Formula	Symmetry	System	Functional	Result
Ca1 Li1 Sb1(0 0 1) surface	#62	12.3 Å thin film	DFT-HSE06	computed Eg^dir 1.289 eV
Ag2 Ge1 Mg1 S4(1 0 0) surface	#82	11.3 Å thin film	vdW-DF3-opt2	computed band gap 1.25 eV
In1 Pt3	#12	In-site Ge (GeIn), substituted fraction x = 1/8	DFT-PBEsol	energy of substitution 0.71 eV
Au12Ge	Im-3	Cu substituting for Au, 8.33% Cu	DFT-r2SCAN	mean density of states in a window of roughly ±0.4 eV centred on EF 0.316 states/eV per atom